Q: What does RPBE give for P at the Σ19 symmetric tilt GB in fcc Cu with boundary plane (331) and tilt axis [1$\bar{1}$0] (boundary loaded with 0.9 solute atoms per nm²) (remark: the same calculation in r2SCAN missed its lab check)?
A: The segregation energy at the most stable site, relative to the most stable site in bulk Cu (negative = bound) is -0.44 eV.